ωB97X-D3(BJ) run on gaseous Ru(PF3)5, name: pentakis(trifluorophosphine)ruthenium finished: Hirshfeld charge on the Ru atom = -0.09 e, least positive Hirshfeld charge on one trifluorophosphine ligand = -0.02 e, most positive Hirshfeld charge on one trifluorophosphine ligand = 0.08 e
ωB97X-D3(BJ) run on gaseous Ru(acac)2(cod)⁻, doublet, anion of: bis(acetylacetonato)(1,5-cyclooctadiene)ruthenium finished: Hirshfeld charge on the Ru atom = 0.52 e, Hirshfeld charge on each acetylacetonato ligand = -0.50 e, Hirshfeld charge on the 1,5-cyclooctadiene ligand = -0.53 e, Hirshfeld spin population on the Ru atom = 0.89, Hirshfeld spin population on each acetylacetonato ligand = 0.06, Hirshfeld spin population on the 1,5-cyclooctadiene ligand = -0.02